Simulation summary

compound	space group	case	theory	remark	spin density integrated over the atom's Voronoi cell [electrons]
Si	-	Mg on a lattice site (MgSi), charge 0, spin 1, about C3v symmetry, nucleus: Si with 4 Si at 2.32 to 2.36 Å, 2.32 Å from the atom with the most spin, mean of 3 alike	DD-PBE0 on HSE06 geometries	-	0.014
4H-SiC	P63mc	O on C's site next to P on Si's site, 4H polytype, charge +2, spin 1/2, on the hexagonal site of C and the quasi-cubic site of Si, about Cs symmetry, nucleus: C with 4 Si at 1.87 to 1.90 Å, 4.57 Å from the atom with the most spin, mean of 2 alike	r2SCAN on HSE06 geometries	-	0.018
m-HfO2	-	B at an interstitial site (B_i), charge 0, spin 1/2, about C1 symmetry, nucleus: Hf with 7 O at 2.06 to 2.36 Å and 1 B at 2.39 Å, 2.39 Å from the atom with the most spin	r2SCAN on HSE06 geometries	this charge is never the stable one	-0.018